We ran r2SCAN on MgPd2Cu in I4/mmm and found that its net magnetization is 0.00 μ_B/atom.
We ran vdW-DF3-opt2 on thorium aluminum carbide (ThAl2C2) in P-3m1 and found that its net magnetization is 0.00 μ_B/atom.
We ran r2SCAN+rVV10 on the Li-Hg-In compound Li2HgIn2 in I4/mmm and found that its net magnetization is 0.00 μ_B/atom.
When sodium thorium titanium oxide (Na2ThTi3O9) in P-3c1 is calculated with r2SCAN, the net magnetization is 0.00 μ_B/atom.
We ran PBEsol on the Y-Pd-Be compound YPd2Be3 in Pmmm and found that its net magnetization is 0.00 μ_B/atom.
When PtAg in P-6m2 is calculated with r2SCAN, the net magnetization is 0.00 μ_B/atom.
When lithium barium silver sulfide (LiBaAgS2) in P3m1 is calculated with r2SCAN+rVV10, the net magnetization is 0.00 μ_B/atom.
We ran r2SCAN on RbPtTl in P4/nmm and found that its net magnetization is 0.00 μ_B/atom.
We ran r2SCAN+rVV10 on Li3Y2IrI4 in R-3m and found that its net magnetization is 0.00 μ_B/atom.
We ran r2SCAN+U on LiFeTi2O6 in R3 and found that its net magnetization is 0.00 μ_B/atom.
When K2O5S2 in P21/m is calculated with r2SCAN, the net magnetization is 0.00 μ_B/atom.
We ran r2SCAN on F4O4Zr3 in Cmmm and found that its net magnetization is 0.00 μ_B/atom.